At the DFT (r2SCAN) level, the (001) Zr2HfN4 surface in Imma shows a surface energy of 1.27 J/m².
According to r²SCAN+rVV10, the (11-21) surface of MoTc in P-3m1 has a surface energy of 3.39 J/m².